Simulation summary

With LAK on r2SCAN geometries, we obtain for an O atom (bonded to 1 Ga and 2 Zn; 2.95 Å from the defect) at an O vacancy holding one H (charge +1; as H on metal; the missing O was bonded to 3 In; nearest metals In at 2.1 Å, In at 2.1 Å, In at 2.2 Å, Zn at 2.9 Å and Ga at 3.4 Å) in amorphous InGaZnO4 generated with a cooling rate of 3 K/ps (remark: such values missed their lab check; a learned potential made the glass) an electric quadrupole coupling constant C_Q of the O-17 nucleus of 4.43 MHz. Calculations on an O atom (bonded to 4 In; 2.72 Å from the defect) at an O vacancy (charge +2; the missing O was bonded to 4 In; nearest metals In at 2.3 Å, In at 2.3 Å, In at 2.3 Å, In at 2.5 Å and In at 3.3 Å) in amorphous In-Zn-O with In:Zn = 1:1 with LAK on r2SCAN geometries (remark: such values missed their lab check; a learned potential made the glass; the structure isn't a minimum in HSE06; includes a lasting rearrangement of the glass) yield an electric quadrupole coupling constant C_Q of the O-17 nucleus of 3.09 MHz. With LAK on r2SCAN geometries, we obtain for an O atom (bonded to 3 In; 3.58 Å from the defect) at an O vacancy holding one H (charge -1; as H on metal; the missing O was bonded to 3 In and 1 Ga; nearest metals Ga at 1.6 Å, In at 2.3 Å, In at 2.6 Å, In at 3.0 Å and In at 3.6 Å) in amorphous In-Ga-O with In:Ga = 3:1 (remark: such values missed their lab check; a learned potential made the glass; it may ionize in a larger cell; metals trap two of the electrons, and in HSE06 such forms are almost never as stable as charge +1; the sign means little, as η is near 1) an electric quadrupole coupling constant C_Q of the O-17 nucleus of -3.93 MHz. With HSE06 on r2SCAN geometries, we obtain for an O atom (neighbours Ga at 1.84 Å (which has 4 O), Ga at 1.90 Å (5 O), Ga at 1.91 Å (5 O); 3.94 Å from the defect) at an O vacancy holding two H (charge 0; as two H on metals; the missing O was bonded to 3 Ga; nearest metals Ga at 1.7 Å, Ga at 1.9 Å, Ga at 2.1 Å, Ga at 2.9 Å and Ga at 3.2 Å) in glassy Ga2O3 (remark: such values missed their lab check; a learned potential made the glass) an electric quadrupole coupling constant C_Q of the O-17 nucleus of 6.12 MHz and an EFG tensor asymmetry of 0.74. Calculations on an O atom (bonded to 1 In, 2 Ga and 1 Zn at 1.88 to 2.18 Å) in amorphous In-Ga-Zn oxide (In:Ga:Zn = 4:2:3) (defect-free, quenched sample 3) with DFT-r2SCAN (remark: such values missed their lab check; a learned potential made the glass) yield an electric quadrupole coupling constant C_Q of the O-17 nucleus of 2.92 MHz and an EFG tensor asymmetry of 0.20. Calculations on an O atom (bonded to 3 Ga at 1.84 to 2.24 Å) in amorphous In-Ga-O with In:Ga = 1:5 (quenched, defect-free, sample ID 2) with LAK on r2SCAN geometries (remark: such values missed their lab check; a learned potential made the glass) yield an electric quadrupole coupling constant C_Q of the O-17 nucleus of 4.70 MHz. With HSE06 on r2SCAN geometries, we obtain for an O atom (bonded to 3 In and 1 Zn; 2.72 Å from the defect) at an O vacancy (charge +2; the missing O was bonded to 3 In and 1 Ga; nearest metals In at 2.2 Å, Ga at 2.2 Å, In at 2.4 Å, In at 2.7 Å and Zn at 3.0 Å) in amorphous In-Ga-Zn oxide (In:Ga:Zn = 4:1:1) (remark: such values missed their lab check; a learned potential made the glass; includes a lasting rearrangement of the glass) an electric quadrupole coupling constant C_Q of the O-17 nucleus of 3.06 MHz. Calculations on an O atom (bonded to 1 Ga and 3 Zn; 3.47 Å from the defect) at interstitial H (charge -1; as a hydroxyl; nearest metals Ga at 2.4 Å, Zn at 2.5 Å, Zn at 2.5 Å, Zn at 2.6 Å and Zn at 3.0 Å) in amorphous Ga-Zn-O with Ga:Zn = 1:2 with DFT-r2SCAN (remark: such values missed their lab check; a learned potential made the glass; it may ionize in a larger cell; metals trap two of the electrons, and in HSE06 such forms are almost never as stable as charge +1) yield an electric quadrupole coupling constant C_Q of the O-17 nucleus of -2.59 MHz and an EFG tensor asymmetry of 0.80. With DFT-r2SCAN, we obtain for an O atom (bonded to 2 In and 1 Zn; to 3 In and 1 Zn without the defect; 3.00 Å from the defect) at an O vacancy holding one H (charge +1; as H on metal; the missing O was bonded to 3 In and 1 Zn; nearest metals Zn at 1.8 Å, In at 2.1 Å, In at 2.3 Å, In at 2.6 Å and In at 3.4 Å) in amorphous In-Zn-O with In:Zn = 2:1 (remark: such values missed their lab check; a learned potential made the glass; the sign means little, as η is near 1) an electric quadrupole coupling constant C_Q of the O-17 nucleus of 1.24 MHz and an EFG tensor asymmetry of 0.94. With DFT-r2SCAN, we obtain for an O atom (bonded to 2 In and 1 Ga; 2.82 Å from the defect) at an O vacancy (charge 0; the missing O was bonded to 1 In and 2 Ga; nearest metals Ga at 1.4 Å, Ga at 2.0 Å, In at 2.1 Å, Ga at 3.4 Å and Ga at 3.4 Å) in amorphous In-Ga-O with In:Ga = 1:2 (remark: such values missed their lab check; a learned potential made the glass) an electric quadrupole coupling constant C_Q of the O-17 nucleus of 4.08 MHz and an EFG tensor asymmetry of 0.25. Calculations on an O atom (bonded to 2 In and 1 Ga; 2.86 Å from the defect) at interstitial H (charge +1; as a hydroxyl; nearest metals Ga at 2.6 Å, In at 2.6 Å, Ga at 2.7 Å, In at 2.8 Å and In at 3.0 Å) in amorphous In-Ga-Zn-O (In:Ga:Zn = 2:3:1) with HSE06 on r2SCAN geometries (remark: such values missed their lab check; a learned potential made the glass) yield an electric quadrupole coupling constant C_Q of the O-17 nucleus of 4.88 MHz. Calculations on an O atom (neighbours In at 2.04 Å (which has 5 O), In at 2.08 Å (5 O), In at 2.22 Å (5 O); 2.71 Å from the defect) at interstitial H (charge -1; as H on metal; nearest metals In at 1.8 Å, In at 1.8 Å, In at 3.2 Å, In at 3.3 Å and In at 3.5 Å) in amorphous In-Ga-Zn-O (In:Ga:Zn = 10:1:1) with HSE06 on r2SCAN geometries (remark: such values missed their lab check; a learned potential made the glass; usually not the lowest form at this charge; includes a lasting rearrangement of the glass; the sign means little, as η is near 1) yield an electric quadrupole coupling constant C_Q of the O-17 nucleus of 4.93 MHz and an EFG tensor asymmetry of 0.93. Calculations on an O atom (bonded to 1 In, 1 Ga and 1 Zn; 3.74 Å from the defect) at interstitial H (charge -1; as H on metal; nearest metals Zn at 1.6 Å, Zn at 1.7 Å, Ga at 2.3 Å, Zn at 2.8 Å and In at 3.1 Å) in amorphous In-Ga-Zn-O (In:Ga:Zn = 1:3:6) with HSE06 on r2SCAN geometries (remark: such values missed their lab check; a learned potential made the glass; usually not the lowest form at this charge) yield an electric quadrupole coupling constant C_Q of the O-17 nucleus of 5.39 MHz. Calculations on an O atom (bonded to 1 In and 2 Ga; 2.78 Å from the defect) at an O vacancy (charge +2; the missing O was bonded to 1 In and 2 Ga; nearest metals In at 2.2 Å, Ga at 2.7 Å, Ga at 2.8 Å, In at 3.3 Å and Ga at 3.5 Å) in amorphous In-Ga-Zn-O (In:Ga:Zn = 1:4:1) with HSE06 on r2SCAN geometries (remark: such values missed their lab check; a learned potential made the glass) yield an electric quadrupole coupling constant C_Q of the O-17 nucleus of -4.83 MHz. Calculations on an O atom (bonded to 1 In and 3 Zn; 3.73 Å from the defect) at an O vacancy (charge 0; the missing O was bonded to 4 Zn; nearest metals Zn at 1.4 Å, Zn at 1.7 Å, Zn at 2.1 Å, Zn at 2.5 Å and Zn at 3.6 Å) in amorphous In-Zn oxide (In:Zn = 1:5) with LAK on r2SCAN geometries (remark: such values missed their lab check; a learned potential made the glass) yield an electric quadrupole coupling constant C_Q of the O-17 nucleus of 5.48 MHz. Calculations on an O atom (bonded to 1 In and 3 Zn; 2.66 Å from the defect) at interstitial H (charge +1; as a hydroxyl; nearest metals Zn at 2.3 Å, Zn at 2.4 Å, Zn at 2.5 Å, Zn at 2.6 Å and Zn at 2.7 Å) in amorphous In-Zn-O with In:Zn = 1:3 with DFT-r2SCAN (remark: such values missed their lab check; a learned potential made the glass) yield an electric quadrupole coupling constant C_Q of the O-17 nucleus of -1.38 MHz and an EFG tensor asymmetry of 0.31. Calculations on an O atom (bonded to 1 In, 1 Ga and 1 Zn; 3.79 Å from the defect) at interstitial H (charge +1; as a hydroxyl; nearest metals Zn at 2.4 Å, Zn at 2.4 Å, In at 2.7 Å, In at 2.8 Å and In at 2.8 Å) in amorphous In-Ga-Zn-O (In:Ga:Zn = 2:1:3) with DFT-r2SCAN (remark: such values missed their lab check; a learned potential made the glass) yield an electric quadrupole coupling constant C_Q of the O-17 nucleus of 4.96 MHz and an EFG tensor asymmetry of 0.54. Calculations on an O atom (bonded to 1 Ga and 2 Zn; 2.84 Å from the defect) at an O vacancy (charge 0; the missing O was bonded to 3 Ga; nearest metals Ga at 1.5 Å, Ga at 1.7 Å, Ga at 2.6 Å, Ga at 3.4 Å and Zn at 3.4 Å) in amorphous In-Ga-Zn-O (In:Ga:Zn = 1:2:1) with LAK on r2SCAN geometries (remark: such values missed their lab check; a learned potential made the glass; the sign means little, as η is near 1) yield an electric quadrupole coupling constant C_Q of the O-17 nucleus of 4.17 MHz. Calculations on an O atom (bonded to 3 In at 2.13 to 2.29 Å) in amorphous In-Ga-Zn-O (In:Ga:Zn = 2:2:1) (quenched, defect-free, sample ID 8) with r2SCAN with semicore states (remark: such values missed their lab check; a learned potential made the glass) yield an electric quadrupole coupling constant C_Q of the O-17 nucleus of 4.05 MHz. Calculations on an O atom (bonded to 1 In, 1 Ga and 1 Zn at 1.91 to 2.02 Å) in amorphous In-Ga-Zn-O (In:Ga:Zn = 1:3:2) (quenched, defect-free, sample ID 1) with LAK on r2SCAN geometries (remark: such values missed their lab check; a learned potential made the glass) yield an electric quadrupole coupling constant C_Q of the O-17 nucleus of 4.82 MHz. Calculations on an O atom (bonded to 2 In, 1 Ga and 1 Zn at 1.93 to 2.31 Å) in amorphous In-Ga-Zn-O (In:Ga:Zn = 3:1:2) (quenched, defect-free, sample ID 1) with HSE06 on r2SCAN geometries (remark: such values missed their lab check; a learned potential made the glass; the sign means little, as η is near 1) yield an electric quadrupole coupling constant C_Q of the O-17 nucleus of 4.68 MHz. With HSE06 on r2SCAN geometries, we obtain for an O atom (bonded to 2 In and 1 Zn; 1.58 Å from the defect) at interstitial H (charge +1; as a hydroxyl; nearest metals In at 2.5 Å, In at 2.7 Å, In at 2.8 Å, Zn at 2.8 Å and In at 2.9 Å) in amorphous In-Ga-Zn-O (In:Ga:Zn = 2:1:2) (remark: such values missed their lab check; a learned potential made the glass; includes a lasting rearrangement of the glass; the sign means little, as η is near 1) an electric quadrupole coupling constant C_Q of the O-17 nucleus of 4.87 MHz. Calculations on an O atom (bonded to 2 In and 2 Zn; 3.01 Å from the defect) at an O vacancy (charge +2; the missing O was bonded to 2 In and 2 Zn; nearest metals Zn at 1.7 Å, In at 2.6 Å, Ga at 3.0 Å, Zn at 3.1 Å and Zn at 3.2 Å) in amorphous In-Ga-Zn-O (In:Ga:Zn = 1:1:2) with HSE06 on r2SCAN geometries (remark: such values missed their lab check; a learned potential made the glass; includes a lasting rearrangement of the glass) yield an electric quadrupole coupling constant C_Q of the O-17 nucleus of -1.87 MHz. Calculations on an O atom (bonded to 2 In, 1 Ga and 1 Zn; 3.46 Å from the defect) at interstitial H (charge -1; as a hydroxyl; nearest metals Zn at 2.4 Å, Zn at 2.5 Å, In at 2.5 Å, In at 2.9 Å and In at 3.3 Å) in amorphous In-Ga-Zn oxide (In:Ga:Zn = 5:1:3) with DFT-r2SCAN (remark: such values missed their lab check; a learned potential made the glass; it may ionize in a larger cell; metals trap two of the electrons, and in HSE06 such forms are almost never as stable as charge +1; includes a lasting rearrangement of the glass) yield an electric quadrupole coupling constant C_Q of the O-17 nucleus of 2.38 MHz and an EFG tensor asymmetry of 0.56.